Computed values

Formula & Symmetry & System & Method & Result \\
\hline
TiSiC2 & P-4m2 & +1.6% uniaxial strain along [100] & DFT (PBEsol) & wavenumber of the lowest-lying optical phonon at the Brillouin zone centre (negative if imaginary) 256.1 1/cm; isotropic average of the lattice thermal conductivity tensor at room temperature 82.58 W/m·K; phonon thermal conductivity κ_ph in the plane normal to c at room temperature 98.52 W/m·K; c-axis lattice thermal conductivity at room temperature 50.70 W/m·K; Tr(κ_L)/3 at room temperature with zero isotopic mass variance 89.91 W/m·K \\
ordered Cs0.5Rb0.5SrBi & P4mm & - & DFT (r2SCAN) & electron effective mass 0.19 m_e \\
GePb5C2 & R3m & - & PET-MAD-S 1.6 (machine-learned potential) & formation energy 0.79 eV/atom \\
ordered Ba0.5Ca0.5Eu2 & P4/mmm & - & DFT (r2SCAN) & wavenumber of the lowest-lying optical phonon at the Brillouin zone centre (negative if imaginary) 24.54 1/cm \\